DFT results

With DFT-r2SCAN, we obtain for Rh8Zn (I4/mmm) a density of states at the Fermi level of 1.25 per eV per atom.
With DFT-r2SCAN, we obtain for MgAu8In2 (C2/m) an Au-5d N(E$_F$) per eV per Au atom of 0.067, an In-5s N(E$_F$) per eV per In atom of 0.10 and an In-5p N(E$_F$) per eV per In atom of 0.35.
With r²SCAN+rVV10, we obtain for KEuAg2Te4 (P4mm, no. 99) an enthalpy of formation of -0.83 eV/atom.
With DFT-r2SCAN, we obtain for Ca2AuIn3 (Pmm2) a spectral position of the reflectivity minimum of 420 nm and a R at the reflectance dip of 46 %.
Calculations on C$_{18}$H$_{26}$N$_4$O$_{12}$Zn (P$\bar{1}$) with r²SCAN+rVV10 yield an average volume per atom of 8.4 Å^3/atom.
Calculations on P (elemental phosphorus) (C2/m) with r²SCAN+rVV10 yield a conduction-band density-of-states effective mass of 0.79 m_0, a 300 K effective density of conduction-band states N$_C$ of 1.8e+19 cm^-3, an energy difference between the first and second conduction bands of 0.58 eV, an effective hole mass of 1.7 m_0, a density of states effective mass of holes of 3.7 m_0 and a valence band effective density of states N$_v$ at 300 K of 1.8e+20 cm^-3. When P (black phosphorus, Cmce) is measured, the hole mass is 0.222 m_e (single crystal, cyclotron mass, field perpendicular to ac plane, 1.3-3.2 meV, cyclotron resonance).
Calculations on Tl$_9$NpTe$_6$ (I4/m) with r²SCAN+rVV10 yield a Np–Te nearest-neighbor distance of 3.15 Å and a Tl–Te nearest-neighbor distance of 3.21 Å.
Calculations on CaCo$_{12}$B$_6$ (R$\bar{3}$m) with DFT-r2SCAN yield an average QTAIM atomic volume of Ca of 12.5 Å³, an average QTAIM atomic volume of Co of 10.5 Å³ and an average QTAIM atomic volume of B of 8.0 Å³.
With DFT-r2SCAN, we obtain for Mn$_2$Ni$_9$In (P4/mmm) a real part of the dielectric function at 633 nm of -5.5 and an ε$_2$ at 633 nm of 26.
With r²SCAN shifted to the HSE06 gap with spin–orbit coupling, we obtain for Sr$_2$Ca$_2$Bi$_2$S (I4/mmm) a n$_∞$ of 3.20, an electronic dielectric constant of 10.3, an index of refraction n for 589 nm light of 3.59, an optical anisotropy Δn in the long-wavelength limit of 0.192, a 589 nm birefringence of 0.164 and a direct absorption onset at α = 1 μm⁻¹ of 0.90 eV.
Calculations on Eu3Si2S8 (R-3c) with DFT-r2SCAN yield a total magnetic moment per atom of 1.46 Bohr magnetons per atom.
With DFT-r2SCAN, we obtain for Sr3AgO4 (P4/mmm) a mean Ag spin moment together with the spin it induces in its surroundings of 0.98 μ_B.
With DFT-r2SCAN, we obtain for Sc$_4$SiSe$_2$ (Cmcm) a total magnetic moment per atom of 0.09 Bohr magnetons per atom.
With r²SCAN shifted to the HSE06 gap, we obtain for Cs$_2$SrPuO$_6$ (Fm$\bar{3}$m) an optical absorption coefficient for vertical transitions at a wavelength of 589 nm of 0.00 per μm and an ideal solar cell efficiency for a 0.5 μm thick absorber with direct absorption only of 5.8 %.
With DFT-r2SCAN, we obtain for MgZr2Zn (Cm) a Zr-4d N(E$_F$) per eV per Zr atom of 1.15 and a Zn-3d N(E$_F$) per eV per Zn atom of 0.012.
With r²SCAN+rVV10, we obtain for C9H16O (P31) a conduction-band density-of-states effective mass of 6.9 m_0, a 300 K effective density of conduction-band states N$_C$ of 4.6e+20 cm^-3, an energy difference between the first and second conduction bands of 0.21 eV, an effective hole mass of 19 m_0, a density of states effective mass of holes of 12 m_0 and a valence band effective density of states N$_v$ at 300 K of 1.1e+21 cm^-3.
Calculations on SiNF (Pmn2$_1$) with r²SCAN+rVV10 yield an in-plane conduction-band effective mass of 0.41 m_0, a conduction-band density-of-states effective mass of 2.4 m_0, a 300 K effective density of conduction-band states N$_C$ of 9.5e+19 cm^-3, an energy difference between the first and second conduction bands of 0.00 eV, an effective hole mass of 1.4 m_0 and an in-plane hole mass of 1.1 m_0.
Calculations on Hf$_2$ZrNi$_2$AuZn$_3$ (Amm2) with DFT-r2SCAN yield a resistivity–mean free path product along the worst axis of 32.4 ×10⁻¹⁶ Ω m².
Calculations on CoIr (C2/m) with DFT-r2SCAN yield a largest sphere-integrated spin magnetisation of 1.90 μ_B.
Calculations on Mg$_2$AgGa$_5$ (I4/mmm) with DFT-r2SCAN (remark: elastically unstable) yield a ρ$_{calc}$ of 5.69 g/cm3.
Calculations on 121Sb Mössbauer spectroscopy of BaSn$_3$Sb$_2$ (C2/m) with r²SCAN+rVV10 yield a ⟨δ⟩ relative to InSb of -0.53 mm/s.
Calculations on CsYGeS$_4$ (P2$_1$/m) with r²SCAN+rVV10 yield an enthalpy of formation of -1.50 eV/atom.
Calculations on Ca$_5$Sn$_2$Bi$_6$ (Pbam) with r²SCAN+rVV10 yield a Ca-3d N(E$_F$) per eV per Ca atom of 0.010, a Sn-5s N(E$_F$) per eV per Sn atom of 0.014, a Sn-5p N(E$_F$) per eV per Sn atom of 0.008, a Bi-6s N(E$_F$) per eV per Bi atom of 0.001 and a Bi-6p N(E$_F$) per eV per Bi atom of 0.025.
With DFT-r2SCAN, we obtain for MgCrPt$_6$ (P4/mmm) a density of states at the Fermi level of 1.15 per eV per atom.